Computed values

With PBEsol, we obtain for Sc3CoAg2 (space group #123) (+0.75% biaxial strain in the (001) plane) (remark: doubtful) an elastic strain energy of 0.811 meV atom⁻¹.
With PET-OMat-S (machine-learned potential), we obtain for FeNi9Cu2 (space group P4/mmm) (-2.4% uniaxial strain along [001]) an elastic strain energy of 2.555 meV atom⁻¹ and a uniaxial stress σ (positive in tension) of -2.986 GPa.
Calculations on In2Al2NAs3 (space group #38) (+2.25% shear strain between [100] and [001]) with r2SCAN-L yield an elastic strain energy of 1.350 meV atom⁻¹ and a shear component of the stress tensor of 0.873 GPa.
With r2SCAN+SOC, we obtain for In7Pb5 (space group #25) (+2.25% biaxial strain in the (001) plane) (remark: doubtful) an elastic strain energy of 3.312 meV atom⁻¹.
Calculations on Rb4Al5In (space group Imm2) (+2% biaxial strain in the (001) plane) with r2SCAN yield an elastic strain energy of 4.425 meV atom⁻¹ and an average of the two in-plane principal stresses (tension taken as positive) of 1.026 GPa.
With r2SCAN, we obtain for Ta5W4Mo (space group #123) (-3% uniaxial strain along [110]) (remark: doubtful) an elastic strain energy of 10.29 meV atom⁻¹.
Calculations on In6P4AsSb (space group #156) (-3% biaxial strain in the (0001) plane) with PET-MAD-S 1.6 (machine-learned potential) yield an elastic strain energy of 19.43 meV atom⁻¹ and an average of the two in-plane principal stresses (tension taken as positive) of -3.913 GPa.
With PET-OMAD-S (machine-learned potential), we obtain for SrCu2O2 (space group #141) (+1.5% biaxial strain in the (110) plane, other dimensions held) an elastic strain energy of 4.092 meV atom⁻¹ and an average of the two in-plane principal stresses (tension taken as positive) of 2.960 GPa.
Calculations on SrIr2B2 (space group #70) (+3% biaxial strain in the (001) plane) with PET-OMAD-S (machine-learned potential) yield an elastic strain energy of 18.97 meV atom⁻¹ and an average of the two in-plane principal stresses (tension taken as positive) of 6.923 GPa.
Calculations on MgAg2SnSe4 (space group #121) (+0.75% biaxial strain in the (110) plane) with r2SCAN yield an elastic strain energy of 0.685 meV atom⁻¹ and an average of the two in-plane principal stresses (tension taken as positive) of 0.559 GPa.
With PET-OMat-S (machine-learned potential), we obtain for Mo2Co5Rh (space group #38) (+3% biaxial strain in the (010) plane) an elastic strain energy of 27.41 meV atom⁻¹ and an average of the two in-plane principal stresses (tension taken as positive) of 11.61 GPa.
With PET-OMat-S (machine-learned potential), we obtain for open-framework Si (Si24) (space group Cmcm) (+3.38% shear strain between [010] and [100]) an elastic strain energy of 3.579 meV atom⁻¹ and a shear component of the stress tensor of 1.550 GPa.
Calculations on Hf4GaO8 (space group #216) (-1% biaxial strain in the (001) plane) with CHGNet 0.3.0 (machine-learned potential) yield an elastic strain energy of 0.359 meV atom⁻¹ and an average of the two in-plane principal stresses (tension taken as positive) of -0.401 GPa.
With PBEsol, we obtain for a nanosheet of FeCoPI (+1% biaxial strain in its plane) (remark: doubtful) an elastic strain energy of 1.728 meV atom⁻¹ and an average in-plane stress (tensile positive) of 0.936 N/m.
With PBEsol, we obtain for Cs2LiRhF6 (space group #164) (-2% uniaxial strain along [11-20]) an elastic strain energy of 0.815 meV atom⁻¹ and a uniaxial stress σ (positive in tension) of -0.775 GPa.
Calculations on ZnCdHg3S2Te3 (space group Pm) (-1% biaxial strain in the (001) plane) with PBEsol yield an elastic strain energy of 1.625 meV atom⁻¹ and an average of the two in-plane principal stresses (tension taken as positive) of -0.825 GPa.
Calculations on antifluorite dimagnesium carbide (-2% uniaxial strain along [111]) with PBEsol yield an elastic strain energy of 2.589 meV atom⁻¹ and a uniaxial stress σ (positive in tension) of -3.175 GPa.
With GFN1-xTB (tight binding), we obtain for Pb7SnSe8 (space group #225) (+1% biaxial strain in the (001) plane, other dimensions held) an elastic strain energy of 4.424 meV atom⁻¹ and an average of the two in-plane principal stresses (tension taken as positive) of 2.732 GPa.
Calculations on Co3Sn2S2 (space group R-3m) (-1.5% biaxial strain in the (10-10) plane, other dimensions held) with PET-OMat-S (machine-learned potential) yield an elastic strain energy of 5.690 meV atom⁻¹ and an average of the two in-plane principal stresses (tension taken as positive) of -4.029 GPa.
Calculations on Y3RuSn3Ge2 (space group #189) (+1.5% uniaxial strain along [1-100], other dimensions held) with PET-OMat-S (machine-learned potential) yield an elastic strain energy of 1.497 meV atom⁻¹ and a uniaxial stress σ (positive in tension) of 1.265 GPa.
Calculations on ZrPd2NiSi4 (space group #6) (+0.75% biaxial strain in the (100) plane) with MACE-MPA-0 (machine-learned potential) yield an elastic strain energy of 1.048 meV atom⁻¹ and an average of the two in-plane principal stresses (tension taken as positive) of 1.518 GPa.
Calculations on Ga2S2Te (space group #109) (+0.5% uniaxial strain along [100]) with PBEsol yield an elastic strain energy of 0.063 meV atom⁻¹ and a uniaxial stress σ (positive in tension) of 0.265 GPa.
With PBEsol, we obtain for Rb3SbF6 (space group #146) (+2% biaxial strain in the (0001) plane, other dimensions held) an elastic strain energy of 2.502 meV atom⁻¹ and an average of the two in-plane principal stresses (tension taken as positive) of 1.312 GPa.
With SevenNet-l3i5 (machine-learned potential), we obtain for Ca2Ag7AuP4 (space group #6) (-2.4% biaxial strain in the (001) plane) an elastic strain energy of 6.905 meV atom⁻¹ and an average of the two in-plane principal stresses (tension taken as positive) of -2.474 GPa.